According to RPBE, near-interfacial V_O in an amorphous HfO₂/In₂O₃ bilayer, both layers amorphous (0.7 Å into the amorphous HfO2 from interface 2, total charge 0, reaction: the O vacancy + H2 → 2 H on its cations) (remark: one path at one site in one model; the H2 is bound to the site; more than one step, with one saddle converged; not checked against measurements) has a reverse barrier of 0.80 eV. At the RPBE//r2SCAN+rVV10 level, the etch step CF4(g) → CF3 (on 1 O and 1 Ti) + F (on 1 Ti) (CF4 breaking its C-F bond) on bare anatase TiO2(001) (1.28 nm² cell) (remark: not checked against measurements; a higher saddle may lie on the way; the saddle covers only a later part of the step; the saddle covers only part of the step) shows a reverse barrier of 3.68 eV.